{"formula": "MgCl2(10-14)", "case": "ligand transfer Cl* + H(Me2amd) → Me2amd* + HCl (Me2amd = N,N'-dimethylacetamidinate), which hands Me2amd to a top Mg atom (originally bonded to 5 Cl), 1.56 nm² cell", "xc": "r²SCAN+rVV10", "remark": "the saddle may be that of another motion", "N-Mg distance at the transition state (a bond that the reaction forms) [Å]": 2.05, "H-Cl distance at the transition state (a bond that the reaction forms) [Å]": 1.31, "H-N distance at the transition state (a bond that the reaction breaks) [Å]": 4.25, "Cl-Mg distance at the transition state (a bond that the reaction breaks) [Å]": 2.83, "lower bound on the transition state's imaginary frequency [cm-1]": 156}